First-principles data

According to r²SCAN, a vacancy of Si next to interstitial H in 4H-SiC [P63mc] (4H polytype, charge -3, Cs symmetry, local vibrational mode: the 3rd highest of 3 found about its light atoms, a bend or wag of H across its bond to C) (remark: further local modes may be missing) has an isotope shift of the harmonic wavenumber (¹³C in place of ¹²C at a C 1.10 Å from the defect's H) of -8.1 cm-1.